DFT results

rev-vdW-DF2 gives the band of the wag of GeH2 bonded to two Si (mixed with the twist of GeH2 bonded to two Si; one mode per cell) at the reacting site before the step H* + H* → H2(g) (with both atoms from the first of two neighbouring top atoms that aren't dimerised (SiH-H and GeH-H); each site atom also has an outer H) on H-terminated Si(001)-(2×1) (cell area 2.4 nm²) (remark: not checked against measurements) an infrared intensity (per cell, field normal to the surface) of 0.0 km/mol.